Task: estimate the r²SCAN result for a Si$_{\mathrm{Sb}}$ center in V$_6$GeSb (Pm$\bar{3}$) (1 out of 4).
Answer: density of states within about 0.4 eV of the Fermi level 1.065 states/eV per atom

Q: What does PBEsol give for intermetallic PdAgZn$_2$ (P4/mmm)?
A: The density of states within about 0.4 eV of the Fermi level is 0.319 states/eV per atom.

Q: What does r²SCAN give for a Mg$_{\mathrm{Sc}}^{0}$ center in MgSc$_2$InN (magnesium scandium indium nitride) (P4/mmm) (30 atoms per supercell)?
A: The density of states within about 0.4 eV of the Fermi level is 0.249 states/eV per atom.

Task: estimate the PBEsol result for Ca2La2Ru (P2/m).
Answer: density of states within about 0.4 eV of the Fermi level 0.961 states/eV per atom